Computed values

With HSE06@PBE, we obtain for a (100)-oriented surface of ZrSiO₄ in I4̄m2 (d_slab = 3.7 Å) an electron affinity χ of 2.99 eV.
Calculations on the (010) surface of HfZrO4 in Pc (5.0 Å film) with DFT-LDA yield an electron affinity χ of 4.06 eV.
With GGA-PBEsol, we obtain for Sb substituting for Cd in a sheet of CdCl2 (25% Sb) an electron affinity χ of 4.50 eV.
Calculations on a (100)-oriented surface of Ga₂S₃ in Imm2 (d_slab = 9.1 Å) with PBEsol+D3 yield an electron affinity χ of 3.94 eV.
With PBEsol+D3(BJ), we obtain for a (010)-oriented surface of ordered Mg₀.₇₅Zn₀.₂₅O in C2/m (d_slab = 4.5 Å) an electron affinity χ of 3.29 eV.
Calculations on the (101) surface of TlGaTe2 in I4/mcm (5.3 Å film) with GGA-PBEsol yield an electron affinity χ of 4.19 eV.
Calculations on a (110)-oriented film of CdTe (ca. 9 Å thick) with HSE06@PBE yield an electron affinity χ of 3.71 eV.
With HSE03, we obtain for a (101)-oriented surface of ordered Mg₂Si₀.₅Ge₀.₅ in P4/mmm (d_slab = 10.9 Å) an electron affinity χ of 2.68 eV.
With HSE06 hybrid DFT, we obtain for a (112̄0)-oriented surface of Al₂CS in R3m (d_slab = 8.6 Å) an electron affinity χ of 3.74 eV.
Calculations on the (10-10) surface of wurtzite ZnSe in P63mc (6.9 Å film) with DFT-LDA yield an electron affinity χ of 3.82 eV. As measured, ZnSe (cubic, F-43m) has an electron affinity of 4.09 eV.
With DFT-LDA, we obtain for a freestanding sheet of InS in P6₃/mmc (number of layers: 1) an electron affinity χ of 4.90 eV.
With HSE06@PBE, we obtain for a (010)-oriented surface of Au₂O₃ in Fdd2 (d_slab = 9.6 Å) (remark: doubtful: the step to a band edge, which was taken from another method's bands, may not hold here) an electron affinity χ of 6.31 eV.